First-principles data

* pristine GaAs(110), etch step *AsH2 + *AsH → *As + AsH3(g) (AsH3 forming from AsH2 and a neighbouring AsH; once the site has reacted with 3 HCl), 1.35 nm² supercell: r²SCAN+rVV10 (remark: charges from the smooth valence density) atoms-in-molecules charge on the reacting hydrogen atom in the transition structure 0.02 e
* hydroxylated rutile SnO$_{2}$(110) with 4.7 on-top OH and 4.7 bridging OH per square nanometre, reaction O-H* + ZnEt2 → O-ZnEt* + C2H6 (first ligand exchange), surface cell area 1.29 nm²: r²SCAN+rVV10 (remark: sensitive to the slab's thickness) Bader atomic charge Q(H) of the reacting atom in the transition-state structure 0.52 e, Bader atomic charge Q(Zn) of the reacting atom in the transition-state structure 1.02 e, Bader atomic charge Q(C) of the reacting atom in the transition-state structure -0.41 e
* GaN(10-10), with one NH2 on each top Ga and one H on each top N, reaction N-H* + Ga(NMe2)3 → N-Ga(NMe2)2* + HNMe2 (first ligand exchange), 0.99 nm² cell: r²SCAN+rVV10 Bader atomic charge Q(H) of the reacting atom in the transition-state structure 0.48 e, Bader atomic charge Q(Ga) of the reacting atom in the transition-state structure 1.74 e
* α-cristobalite SiO2(101) with 4.9 single silanols per nm², reaction O-H* + Ti(OMe)4 → O-Ti(OMe)3* + MeOH (first ligand exchange), 1.63 nm² cell: r²SCAN+rVV10 (remark: charges from the smooth valence density) effective Bader charge at the TS geometry of the H atom taking part in the reaction 0.64 e, effective Bader charge at the TS geometry of the Ti atom taking part in the reaction 2.27 e
* bare IrO2(110), etch step *OH + *OH → *O + H2O(g) (H2O forming from OH and a neighbouring OH; once the site has reacted with 2 HBr), 1.20 nm² cell: r²SCAN+rVV10 q$_{TS}$(H) of the reacting atom (Bader) 0.62 e
* hydroxylated monoclinic HfO$_{2}$(-111) with 2.3 terminal and 2.3 bridging OH/nm², reaction O-Hf(OtBu)3* + H2O → O-Hf(OH)(OtBu)2* + tBuOH (co-reactant's ligand exchange; following O-H* + Hf(OtBu)4 → O-Hf(OtBu)3* + tBuOH; the grafted Hf is bonded to two O of the surface), surface cell area 1.31 nm²: r²SCAN+rVV10 (remark: the saddle may be that of another motion) Bader atomic charge Q(H) of the reacting atom in the transition-state structure 0.62 e
* (0001) surface of β-Si$_{3}$N$_{4}$ covered with OH (6.0 nm⁻²) and NH (6.0 nm⁻²), reaction O-H* + AlMe3 → O-AlMe2* + CH4 (first ligand exchange), 1.50 nm² surface cell: r²SCAN+rVV10 (remark: charges from the smooth valence density) effective Bader charge at the TS geometry of the H atom taking part in the reaction 0.56 e, effective Bader charge at the TS geometry of the Al atom taking part in the reaction 2.32 e, effective Bader charge at the TS geometry of the C atom taking part in the reaction -0.68 e